LaYAl2O6 [#155] by GGA-PBEsol (remark: without LO-TO splitting) → highest optical phonon frequency at Γ 763 cm-1
Al3SbAs2 [#156] by DFT-LDA (remark: without LO-TO splitting) → highest optical phonon frequency at Γ 375 cm-1
BaLaAlO4 [I4mm] by r2SCAN meta-GGA (remark: without LO-TO splitting) → highest optical phonon frequency at Γ 591 cm-1
La2ScNbO7 [#40] by MACE-MPA-0 (machine-learned potential) (remark: without LO-TO splitting) → highest optical phonon frequency at Γ 826 cm-1